DFT results

crystal  system  theory  remark  result
amorphous InGaZnO4  O atom (bonded to 1 In, 1 Ga and 2 Zn; 2.83 Å from the defect) at an O vacancy holding two H (charge +2; as one H on metal and a hydroxyl; the missing O was bonded to 3 In and 1 Zn; nearest metals In at 2.0 Å, In at 2.3 Å, In at 2.4 Å, Zn at 2.4 Å and Zn at 3.0 Å)  r²SCAN  not checked against measurements; a learned potential made the glass; without the cell's charged background, about 0.2 eV higher per unit of positive charge; with the core hole its sign may differ  initial-state O 1s binding-energy shift (relative to its element's mean in the defect-free film) 0.41 eV; initial-state O 1s binding-energy shift (relative to the same atom without the defect) 0.20 eV
Ga2O3 (amorphous)  O atom (bonded to 3 Ga; 2.75 Å from the defect) at an O vacancy (charge +2; the missing O was bonded to 3 Ga; nearest metals Ga at 2.2 Å, Ga at 2.3 Å, Ga at 2.7 Å, Ga at 3.3 Å and Ga at 3.8 Å)  r²SCAN  not checked against measurements; a learned potential made the glass; without the cell's charged background, about 0.2 eV higher per unit of positive charge; with the core hole its sign may differ  initial-state O 1s binding-energy shift (relative to its element's mean in the defect-free film) 0.37 eV; initial-state O 1s binding-energy shift (relative to the same atom without the defect) 0.39 eV
non-crystalline In–Ga–Zn oxide with [In]:[Ga]:[Zn] = 3:1:2  O atom (bonded to 1 In, 1 Ga and 2 Zn; 2.41 Å from the defect) at interstitial H (charge -1; as H on metal; nearest metals Ga at 1.7 Å, In at 1.9 Å, Zn at 2.2 Å, Ga at 3.0 Å and In at 3.4 Å)  r²SCAN  not checked against measurements; a learned potential made the glass; the structure isn't a minimum in HSE06; usually not the lowest form at this charge; without the cell's charged background, about 0.2 eV higher per unit of positive charge; with the core hole its sign may differ  initial-state O 1s binding-energy shift (relative to its element's mean in the defect-free film) 0.39 eV; initial-state O 1s binding-energy shift (relative to the same atom without the defect) -0.12 eV
non-crystalline In–Ga–Zn oxide with [In]:[Ga]:[Zn] = 1:4:1  O atom (neighbours Ga at 1.86 Å (which has 4 O), Ga at 1.92 Å (5 O), In at 2.09 Å (5 O)), quenched, defect-free, sample ID 2  r²SCAN  not checked against measurements; a learned potential made the glass  initial-state O 1s binding-energy shift (relative to its element's mean in the defect-free film) 0.29 eV